Compound  Symmetry  System  Theory  Density of states within about 0.2 eV of the Fermi energy [states/eV per atom]  avg. Fermi velocity v_F [10⁵ m/s]
AlPtSi  F-43m, No. 216  same cell size and shape as PtGaSi  vdW-DF-cx  0.356  8.865
Ag2ScMg  Fm-3m, No. 225  -  HSE06  0.550  6.484